Task: estimate the LDA result for wurtzite GaN with Zn on 12.5% of the cation sites and Sn on 12.5% of the cation sites (stress-free, one quasi-random Ga36Zn6Sn6N48 cell, single domain) (remark: the same calculation in r2SCAN+rVV10 missed its lab check).
Answer: piezoelectric tensor component d33 3.8 pm/V, piezoelectric tensor component d31 -1.9 pm/V, piezoelectric tensor component d15 -4.2 pm/V and film piezoelectric modulus d33,f under substrate clamping, along c 2.68 pm/V

Task: estimate the LDA result for wurtzite GaN co-doped with Mg (25% of cation sites) and W (8.33% of cation sites) (stress-free, one quasi-random Ga32Mg12W4N48 cell, single domain) (remark: the same calculation in r2SCAN+rVV10 missed its lab check; the gap is narrow, which makes responses unsure).
Answer: piezoelectric tensor component d33 5.8 pm/V, piezoelectric tensor component d31 -2.5 pm/V, piezoelectric tensor component d15 -4.1 pm/V and film piezoelectric modulus d33,f under substrate clamping, along c 4.08 pm/V

Task: estimate the r²SCAN+rVV10 result for wurtzite AlN co-doped with Ga (4.17% of cation sites) and Lu (4.17% of cation sites) (stress-free, one quasi-random Al44Ga2Lu2N48 cell, single domain) (remark: this method missed its lab check).
Answer: piezoelectric tensor component d33 5.8 pm/V, piezoelectric tensor component d31 -2.4 pm/V, piezoelectric tensor component d15 -2.8 pm/V and film piezoelectric modulus d33,f under substrate clamping, along c 4.26 pm/V

Task: estimate the r2SCAN result for Hf₀.₅Zr₀.₅O₂:(Ta,N) in the polar Pca2₁ phase, 6.25% cation-site Ta and 3.12% anion-site N (stress-free, one quasi-random Hf15Zr15Ta2O62N2 cell, single domain, axis 1 the long one and 3 along the polarization as counted from fluorite) (remark: not checked against measurements).
Answer: piezoelectric tensor component d33 -1.3 pm/V, piezoelectric tensor component d31 -4.5 pm/V, piezoelectric tensor component d32 -2.2 pm/V, piezoelectric tensor component d15 -4.4 pm/V, piezoelectric tensor component d24 7.8 pm/V and film piezoelectric modulus d33,f under substrate clamping, along c -3.25 pm/V

Q: What does r²SCAN+rVV10 give for wz-AlN with La on 16.7% of all cation sites, added plane by plane to adjacent (0001) layers (stress-free, Al40La8N48 cell, single domain) (remark: this method missed its lab check; uncertain, as one strain is very soft)?
A: The piezoelectric tensor component d33 is 6.9 pm/V, the piezoelectric tensor component d31 is -3.0 pm/V and the piezoelectric tensor component d15 is -47.4 pm/V.

Q: What does LDA give for gadolinium-doped Hf₀.₅Zr₀.₅O₂ in the polar Pca2_1 phase, Gd on 6.25% of cation sites with compensating V_O on 1.56% of O sites (stress-free, one quasi-random Hf15Zr15Gd2O63 cell, single domain, axis 1 the long one and 3 along the polarization as counted from fluorite) (remark: not checked against measurements)?
A: The piezoelectric tensor component d33 is -3.3 pm/V, the piezoelectric tensor component d31 is -0.2 pm/V, the piezoelectric tensor component d32 is -2.8 pm/V, the piezoelectric tensor component d15 is -1.3 pm/V, the piezoelectric tensor component d24 is 8.5 pm/V and the film piezoelectric modulus d33,f under substrate clamping, along c is -4.36 pm/V.

Task: estimate the r2SCAN result for Hf₀.₅Zr₀.₅O₂:(Sc,F) in the polar Pca2₁ phase, 6.25% cation-site Sc and 3.12% anion-site F (stress-free, one quasi-random Hf15Zr15Sc2O62F2 cell, single domain, axis 1 the long one and 3 along the polarization as counted from fluorite) (remark: not checked against measurements).
Answer: piezoelectric tensor component d33 -1.5 pm/V, piezoelectric tensor component d31 -3.7 pm/V, piezoelectric tensor component d32 -2.3 pm/V, piezoelectric tensor component d15 -3.6 pm/V, piezoelectric tensor component d24 6.8 pm/V and film piezoelectric modulus d33,f under substrate clamping, along c -3.22 pm/V

Task: estimate the LDA result for wurtzite GaN doped with 50% Lu on the cation sites (stress-free, one quasi-random Ga24Lu24N48 cell, single domain) (remark: the same calculation in r2SCAN+rVV10 missed its lab check).
Answer: piezoelectric tensor component d33 37.3 pm/V, piezoelectric tensor component d31 -14.3 pm/V, piezoelectric tensor component d15 -3.0 pm/V and film piezoelectric modulus d33,f under substrate clamping, along c 15.09 pm/V

Q: What does r2SCAN give for cation-codoped polar orthorhombic Hf₀.₅Zr₀.₅O₂ containing Y (12.5% of cation sites) and Nb (12.5% of cation sites) (stress-free, one quasi-random Hf12Zr12Y4Nb4O64 cell, single domain, axis 1 the long one and 3 along the polarization as counted from fluorite) (remark: not checked against measurements)?
A: The piezoelectric tensor component d33 is -2.3 pm/V, the piezoelectric tensor component d31 is -7.6 pm/V, the piezoelectric tensor component d32 is -2.7 pm/V, the piezoelectric tensor component d15 is -5.3 pm/V, the piezoelectric tensor component d24 is 9.4 pm/V and the film piezoelectric modulus d33,f under substrate clamping, along c is -4.87 pm/V.

Task: estimate the PBEsol result for cation-codoped polar orthorhombic Hf₀.₅Zr₀.₅O₂ containing Sc (12.5% of cation sites) and Ta (12.5% of cation sites) (stress-free, one quasi-random Hf12Zr12Sc4Ta4O64 cell, single domain, axis 1 the long one and 3 along the polarization as counted from fluorite) (remark: not checked against measurements).
Answer: piezoelectric tensor component d33 -2.1 pm/V, piezoelectric tensor component d31 -3.8 pm/V, piezoelectric tensor component d32 -2.3 pm/V, piezoelectric tensor component d15 -3.8 pm/V, piezoelectric tensor component d24 8.3 pm/V and film piezoelectric modulus d33,f under substrate clamping, along c -3.90 pm/V

Q: What does HSE06 give for wurtzite Al₀.₆₇Sc₀.₃₃N in which Zn replaces 2.08% of the cations and O replaces 2.08% of the anions (stress-free, one quasi-random Al31Sc16ZnN47O cell, single domain) (remark: the same calculation in r2SCAN+rVV10 missed its lab check)?
A: The piezoelectric tensor component d33 is 27.6 pm/V, the piezoelectric tensor component d31 is -9.6 pm/V, the piezoelectric tensor component d15 is -2.4 pm/V and the film piezoelectric modulus d33,f under substrate clamping, along c is 14.41 pm/V.

Q: What does r2SCAN give for wurtzite AlN co-doped with Zn (25% of cation sites) and Si (25% of cation sites) (stress-free, one quasi-random Al24Zn12Si12N48 cell, single domain) (remark: the same calculation in r2SCAN+rVV10 missed its lab check)?
A: The piezoelectric tensor component d33 is 3.5 pm/V, the piezoelectric tensor component d31 is -1.6 pm/V, the piezoelectric tensor component d15 is -2.6 pm/V and the film piezoelectric modulus d33,f under substrate clamping, along c is 2.63 pm/V.

Q: What does r²SCAN+rVV10 give for wurtzite GaN co-doped with Mg (4.17% of cation sites) and Hf (4.17% of cation sites) (stress-free, one quasi-random Ga44Mg2Hf2N48 cell, single domain) (remark: this method missed its lab check)?
A: The piezoelectric tensor component d33 is 3.6 pm/V, the piezoelectric tensor component d31 is -1.7 pm/V, the piezoelectric tensor component d15 is -3.4 pm/V and the film piezoelectric modulus d33,f under substrate clamping, along c is 2.57 pm/V.

Task: estimate the r2SCAN result for beryllium-doped ZrO₂ in the polar Pca2_1 phase, Be on 9.38% of cation sites with compensating V_O on 4.69% of O sites (stress-free, one quasi-random Zr29Be3O61 cell, single domain, axis 1 the long one and 3 along the polarization as counted from fluorite) (remark: not checked against measurements; a more distorted form of the stress-free polar phase is lower).
Answer: piezoelectric tensor component d33 0.7 pm/V, piezoelectric tensor component d31 -0.6 pm/V, piezoelectric tensor component d32 -1.3 pm/V, piezoelectric tensor component d15 0.9 pm/V, piezoelectric tensor component d24 9.3 pm/V and film piezoelectric modulus d33,f under substrate clamping, along c 0.04 pm/V

Q: What does r2SCAN give for wz-Al₀.₇₅Sc₀.₂₅N with Ti and compensating vacancies on 12.5% and 4.17% of the cation lattice sites, respectively (stress-free, one quasi-random Al28Sc12Ti6N48 cell, single domain) (remark: the same calculation in r2SCAN+rVV10 missed its lab check; uncertain, as one strain is very soft; functionals disagree widely)?
A: The piezoelectric tensor component d33 is 46.4 pm/V.

Q: What does HSE06 give for wurtzite Al₀.₇₅Sc₀.₂₅N in which Si replaces 4.17% of the cations and C replaces 4.17% of the anions (stress-free, one quasi-random Al34Sc12Si2C2N46 cell, single domain) (remark: the same calculation in r2SCAN+rVV10 missed its lab check)?
A: The piezoelectric tensor component d33 is 16.6 pm/V, the piezoelectric tensor component d31 is -5.9 pm/V, the piezoelectric tensor component d15 is -2.2 pm/V and the film piezoelectric modulus d33,f under substrate clamping, along c is 10.15 pm/V.